Calculated properties

According to r2SCAN+rVV10, Ca2SeBr2 [P-3m1] has a nearest-neighbour bond length d(Ca–Br) of 2.88 Å and a nearest-neighbour bond length d(Ca–Se) of 2.97 Å.
At the DD-RSH-CAM level, H_i in MgSi2B12 [Pnma] shows a trap level E_t − E_v (+/-) of 1.85 eV and a trap depth E_c − E_t (+/-) of 0.89 eV.
According to r2SCAN+rVV10 with HSE06 band edges, Mg on Zn's site in MgCdZn2Se4 [I-42m] (in the growth that favours it most) has a formation energy ΔE_f with the Fermi level at the center of the bandgap of 0.00 eV.
According to r2SCAN, PtCuSn2(10-10) surface [P-3m1] (Sn termination above PtCu) has an outward relaxation of surface Sn atoms relative to the slab center of -0.13 Å.